First-principles data

According to r2SCAN+rVV10, the etch step *Hf + *OH + HF(g) → *Hf-F + H2O(g) (HF turning OH into H2O) on OH-terminated a-HfO₂, 6.7 OH/nm² (1.19 nm² supercell) (remark: one patch of a glass that a learned potential made; other bonds change too) has a zero-point correction to the activation barrier (from an intermediate) of -0.02 eV, a ΔZPE‡ (separated reactants → TS) of 0.08 eV and a ZPE(separated products) − ZPE(separated reactants) of 0.00 eV.

At the r2SCAN+rVV10 level, the etch step (*Si)(*SiH)2SiH + CF2(g) → (*SiH)2SiH-CF2-*Si (CF2 inserting into the Si-Si back bond) on H-Si(110) surface with each top Si atom singly terminated (cell area 1.25 nm²) shows a ΔZPE‡ (relative to the adsorbed state) of 0.04 eV, a zero-point correction to the barrier measured from the separated reactants of 0.05 eV, a ZPE correction to the reactant adsorption energy of 0.01 eV and a zero-point vibrational energy (ZPVE) contribution to the reaction energy from isolated reactants to product of 0.10 eV.

At the r2SCAN+rVV10 level, the reaction CH3(g) + H* → CH4(g) (abstraction by a radical) at a surface P atom on InP(001)-(2×2), H-covered (a single H on every dimer, surface cell of 1.39 nm²) shows a ΔZPE‡ (transition state minus adsorbed state) of 0.00 eV, a difference in zero-point energy between the transition state and the separated reactants of 0.04 eV, a zero-point energy correction to the adsorption energy before reaction of 0.04 eV and a ZPE contribution to the overall reaction energy, with reactants and products both at infinite separation of 0.17 eV.

According to r2SCAN+rVV10, the ligand transfer F* + AlCl(CH3)2 → CH3* + AlFCl(CH3), which hands CH3 to a top Sc atom (originally bonded to 5 F) on ScF3(100) at its fivefold site (1.62 nm² cell) has a zero-point energy correction to the activation barrier, relative to the adsorbed state of 0.00 eV, a ΔZPE‡ (separated reactants → TS) of 0.03 eV and a zero-point correction to the adsorption energy before reaction of 0.03 eV.

At the r2SCAN+rVV10 level, the etch step SF4(g) → F (on 1 Al) + SF3 (near the surface, with no covalent bond to it), where the SF3 is held as a cation (SF4 breaking its S-F bond) on α-Al₂O₃ (0001) surface without adsorbates (cell area 1.37 nm²) shows a zero-point correction to the activation barrier (from the start of the path) of 0.00 eV, a zero-point correction to the barrier measured from the separated reactants of 0.02 eV and a zero-point vibrational energy (ZPVE) contribution to the reaction energy from isolated reactants to product of 0.03 eV.

At the r2SCAN+rVV10 level, the reaction GaCH3(g) + H* → GaH(CH3)* (insertion in a surface bond) at a surface P atom on GaP(001)-(2×2), H-covered (a single H on every dimer, surface cell of 1.18 nm²) shows a ΔZPE‡ (transition state minus adsorbed state) of -0.09 eV, a difference in zero-point energy between the transition state and the separated reactants of -0.03 eV, a zero-point energy correction to the adsorption energy before reaction of 0.06 eV and a zero-point correction to ΔE_rxn, from the separated reactants to the product of 0.05 eV.

According to r2SCAN+rVV10, the reaction Mg(C5H5)2(g) + H* → MgC5H5* + C5H6(g) (exchange with a surface group; the molecule's C atom bonds to the surface group's H atom, and the rest of the molecule stays on the surface) at a surface N adatom on H-covered Al₀.₂₅Ga₀.₇₅N(0001) with a 2×2 N-adatom reconstruction (1.04 nm² supercell) (remark: one random arrangement of the alloy; the saddle covers only a later part of the step) has a zero-point correction to the activation barrier, from the start of the path of -0.12 eV and a difference in zero-point energy between the transition state and the separated reactants of -0.14 eV.

At the r2SCAN+rVV10 level, the reaction P (adatom) + Si (top layer) → P (top layer) + Si (adatom) (an adatom's exchange into the top layer) on clean Si(001)-2×1 at an in-plane strain of −1.5% (2.29 nm² supercell) shows a zero-point energy correction to the activation energy of -0.03 eV and a zero-point vibrational energy (ZPVE) correction to the reaction energy of -0.01 eV.

At the r2SCAN+rVV10 level, the reaction CH3(g) + H* → CH4(g) (abstraction by a radical) at a surface Si atom on 4H-polytype SiC(0001) covered by H (0.98 nm² supercell) shows a ΔZPE‡ (transition state minus adsorbed state) of -0.01 eV, a difference in zero-point energy between the transition state and the separated reactants of 0.01 eV, a zero-point energy correction to the adsorption energy before reaction of 0.02 eV and a ZPE contribution to the overall reaction energy, with reactants and products both at infinite separation of 0.16 eV.

At the r2SCAN+rVV10 level, the reaction Y-O-H* + Hf(NMe2)4 → Y-O-Hf(NMe2)3* + HNMe2 (next cycle's ligand exchange; following O-H* + YCp3 → O-Y(C5H5)2* + CpH and then O-Y(C5H5)2* + H2O → O-Y(C5H5)(OH)* + CpH and then O-Y(C5H5)(OH)* + H2O → O-Y(OH)2* + CpH; the grafted Y is bonded to three O and one OH of the surface) on OH-terminated α-cristobalite SiO₂(101), 4.9 single SiOH/nm² (1.63 nm² supercell) (remark: a surface group had already gained or lost an atom, unlike in the equation; the reference surface relaxed to a lower form; the starting fragment isn't quite the equation's) shows a ΔZPE‡ (transition state minus adsorbed state) of -0.08 eV, a difference in zero-point energy between the transition state and the separated reactants of -0.05 eV and a zero-point energy correction to the adsorption energy before reaction of 0.03 eV.

According to r2SCAN+rVV10, the reaction H* + H* → H2(g) (recombinative desorption) at neighbouring atoms of two dimers in one row (Si-H and Si-H) on otherwise clean Si(001)-2×1, with one Ga atom as the first atom's partner in its dimer (2.36 nm² cell) (remark: a bare dimer is flat rather than buckled in some state) has a zero-point energy correction to the activation energy of -0.09 eV and a ZPE(separated products) − ZPE(initial state) of -0.16 eV.

According to r2SCAN+rVV10, the reaction Si2H6(g) → SiH3* + SiH3* (dissociative adsorption) at the two atoms of one dimer (bare Si and bare Si) on otherwise H-covered Si(001)-2×1, with one Ge atom in the nearest like top site that isn't bonded to the site (2.36 nm² cell) has a ΔZPE‡ (transition state minus adsorbed state) of 0.02 eV, a difference in zero-point energy between the transition state and the separated reactants of 0.03 eV, a zero-point energy correction to the adsorption energy before reaction of 0.02 eV and a zero-point correction to ΔE_rxn, from the separated reactants to the product of 0.05 eV.

According to r2SCAN+rVV10, the reaction Si (adatom) + In (top layer) → Si (top layer) + In (adatom) (an adatom's exchange into the top layer) on bare InN(112̄0) surface (1.40 nm² supercell) has a zero-point energy correction to the activation energy of -0.02 eV and a zero-point vibrational energy (ZPVE) correction to the reaction energy of 0.04 eV.

At the r2SCAN+rVV10 level, the etch step *TiF + *O + HF(g) + H2O(g) → *TiF-F + *O-H + H2O(g) (HF splitting its H-F bond over TiF and O, with H2O as the proton's relay) on fluorinated anatase TiO2(001), with 4.7 terminal F per nm² (1.28 nm² cell) (remark: the saddle covers only a later part of the step) shows a zero-point energy correction to the activation barrier, measured from the initial state of the path of 0.01 eV and a ΔZPE‡ (separated reactants → TS) of 0.17 eV.

According to r2SCAN+rVV10, the etch step (*N)3SiF + H2O(g) → (*N)2SiF(OH) + *NH (H2O breaking the Si-N back bond) on a-Si₃N₄ surface model with 4.3 NH₂ sites and 4.3 NH sites per nm² (fourfold-coordinated Si, initially 1.61 Å from F and 1.74/1.74/1.75 Å from its N neighbors, 1.74 Å bond dissociates, 1.16 nm² simulation cell) (remark: one patch of a glass that a learned potential made; one site of one small amorphous model; the surface is metastable, as it has a lower form) has a ΔZPE‡ (relative to the adsorbed state) of -0.07 eV, a zero-point correction to the barrier measured from the separated reactants of 0.01 eV and a ZPE correction to the reactant adsorption energy of 0.08 eV.

According to r2SCAN+rVV10, the etch step HCl(g) → Cl (on 1 Zr) + H (on 1 O) (HCl splitting its H-Cl bond, starting over Zr and O) on fluorinated monoclinic ZrO2(-111), with 18.0 F per nm² (1.33 nm² cell) (remark: the saddle covers only a later part of the step; the surface is metastable, as it has a lower form) has a ΔZPE‡ (relative to the adsorbed state) of -0.04 eV and a zero-point correction to the barrier measured from the separated reactants of 0.01 eV.